With DD-r²SCAN, we obtain for migration of the Ru interstitial in zinc-blende InP (path: the lowest for long-range travel, charge 0) (remark: a rival form or path lies close; the same calculation in r2SCAN missed its lab check) a migration volume (positive if pressure raises the barrier) of 1.9 Å^3, a biaxial strain sensitivity of the activation energy for migration, (001) plane, tension positive, signed minimum over orientations of -18 meV/%, a rate of change of the diffusion barrier with equibiaxial tensile strain in the (001) plane, highest value over orientations of 11 meV/%, a min. dE_m/dε over orientations (uniaxial stress ∥ [110], tensile ε > 0) of -32 meV/% and a max. dE_m/dε over orientations (uniaxial stress ∥ [110], tensile ε > 0) of 14 meV/%.
Calculations on a Zn atom (neighbours O at 1.94, 1.94 and 1.95 Å; H at 1.72 Å; nearest metal Zn at 3.00 Å; 1.72 Å from the defect) at interstitial H (charge 0; as H on metal; nearest metals Zn at 1.7 Å, Zn at 1.8 Å, Ga at 3.1 Å, Ga at 3.2 Å and Zn at 3.7 Å) in amorphous multicomponent oxide with In, Ga and Zn cations in a mole ratio of 1:1:4 with LAK on r²SCAN geometries (remark: a learned potential made the glass; the structure isn't a minimum in HSE06; this form is never the stable one in HSE06) yield a s-orbital spin population in the atom's PAW sphere of 0.003 electrons, a spin-up minus spin-down p occupancy of the atom's PAW sphere of 0.026 electrons and a d spin density integrated over the atom's PAW sphere of 0.048 electrons.
Calculations on an Ir vacancy neighboring a substitutional vanadium atom in face-centered cubic Ir (lowest-energy structure on the migration pathway) with PBEsol (remark: a rival form or path lies close; this method missed its lab check) yield a P<sub>min</sub>, lowest principal value of the elastic dipole tensor P<sub>ij</sub> (P > 0 for expansion) of -16.6 eV, an intermediate principal elastic dipole component (sign convention: positive = expansive) of -16.6 eV and a maximum eigenvalue of the elastic dipole tensor P<sub>ij</sub> (positive = expansive) of -15.8 eV.
Calculations on the dissociation of SiBrCl<sub>2</sub>* into SiCl<sub>2</sub>* and Br* on Si-terminated hexagonal MoSi<sub>2</sub>(10-11) with RPBE//rev-vdW-DF2 (remark: not checked against measurements; the surface itself rearranges) yield a reaction energy for separately adsorbed reactants and products of -0.66 eV.
Calculations on SiClI adsorbed on the Si-terminated TaSi<sub>2</sub>(10-12) surface with optB88-vdW//rev-vdW-DF2 (remark: the same calculation in rev-vdW-DF2 missed its lab check; some starts fell apart, so it may be short-lived) yield an energy of formation from HCl(g), SiH<sub>4</sub>(g), HI(g) and H<sub>2</sub>(g) of -2.23 eV.
Calculations on an ordered monolayer of the thiol C2H6S (R-SH → RS* + ½ H2, R = ethyl) on bare Mo(110) (4.09 molecules per nm², 2 per cell) with BEEF-vdW on rev-vdW-DF2 geometries (remark: this kind of calculation missed its lab check; such changes were mostly too negative) yield a Φ<sub>coated</sub> − Φ<sub>uncoated</sub> of -1.70 eV.
With PBEsol + Boltzmann transport with a constant mean free path, we obtain for MgCo<sub>6</sub>Ge<sub>6</sub> (P6/mmm) (structure optimized with r2SCAN) (remark: the same calculation in r2SCAN missed its lab check; so anisotropic that a polycrystal's value can lie far from the mean) a Hall carrier concentration n<sub>H</sub> at 295 K (from the magnitude of the mean R<sub>H</sub>) of 3.44 ×10²² cm⁻³ and a Hall mobility per nm of mean free path at 295 K of 1.07 cm² V⁻¹ s⁻¹.
With PBE0-D3(BJ) on r²SCAN+rVV10 geometries, we obtain for the reaction Si-H + H2 → Si-H + H2 of one molecule with one Si-H bond in hydrogenated amorphous silicon, with 10% H (modelled as H12Si108) (at one 1.5 Å bond picked as typical, with the attacked Si bonded to H at 1.50, Si at 2.33, Si at 2.35 and Si at 2.48 Å, and the leaving H to 1 Si) (remark: a learned potential made the glass) a calculated supercell bandgap at the Γ point prior to insertion of the molecule of 2.23 eV, a calculated Γ-point electronic gap of the cell in the initial state (molecule in place, not yet reacted) of 2.23 eV, a calculated zone-centre energy gap of the cell at the reaction's saddle point of 2.07 eV and a calculated Γ-point band gap of the product supercell of 2.23 eV.
With rev-vdW-DF2//r²SCAN+rVV10, we obtain for tricarbonyl(trimethylenemethane)ruthenium adsorbed on a full inhibitor layer of ethanethiol (bound by EtSH → C2H5S* + ½ H2; 6.1 per nm²), less one molecule per cell, on bare Cu(111) (1.48 nm² cell) (remark: not checked against measurements) a ΔE<sub>ads</sub> for the molecularly adsorbed state (negative = stable) of -0.44 eV.
With transition-state theory on HSE06-D3(BJ)//r²SCAN+rVV10, we obtain for the reaction O-SiMe2(NMe2)* + H2O2 → O-SiMe(NMe2)(OMe)* + H2O (oxidant's insertion; following O-H* + SiMe2(NMe2)2 → O-SiMe2(NMe2)* + HNMe2; the grafted Si is bonded to one O of the surface) on low-cristobalite SiO<sub>2</sub>(101) with 4.9 single silanol groups per square nanometre (A = 1.63 nm² per surface cell) (remark: not checked against measurements; a structure isn't fully relaxed) a log10 of the reaction rate per free site in s⁻¹ from the gas at 1 Torr and 100 °C of -21.9, a log10 of the reaction rate per free site in s⁻¹ from the gas at 1 Torr and 200 °C of -16.9, a log10 of the reaction rate per free site in s⁻¹ from the gas at 1 Torr and 300 °C of -13.6, a log10 of the reaction rate per free site in s⁻¹ from the gas at 1 Torr and 400 °C of -11.3, a base-10 logarithm of the rate constant (s⁻¹) at 100 °C, with the adsorbed state as the initial state of -18.6 and a base-10 logarithm of the rate constant (s⁻¹) at 200 °C, with the adsorbed state as the initial state of -12.0.
With RPBE//r²SCAN+rVV10, we obtain for the reaction C (second layer) + Si (top layer) → C (top layer) + Si (second layer) (direct exchange between the top two layers; the two bonded atoms swap places directly, with no adatom or vacancy to help) on clean Si(001)-2×1 at an in-plane strain of +3.0% (A = 2.51 nm² per surface cell) (remark: not checked against measurements; a bare dimer is flat rather than buckled in some state; on this stretched face a flat dimer may be lower; the surface rearranged as it relaxed) a net energy change on reaction, ΔE of -0.63 eV.
With r²SCAN with HSE06 band edges, we obtain for a Ge atom occupying an As lattice site in zinc-blende AlAs (μ<sub>i</sub> = μ<sub>i</sub>(pure element) for every species) (remark: not checked against measurements) a midgap formation energy of 1.82 eV and an energetically most favorable charge state, Fermi level halfway between VBM and CBM of -1 e.